Calculated properties

When Sc4Se5 (C2/c) is calculated with r2SCAN+rVV10, the cell volume per atom is 22 Å³ per atom.
We ran r2SCAN+rVV10 on AuZn2SbO6 (C2/m) and found that its total magnetic moment per atom is 0.0 μ_B/atom.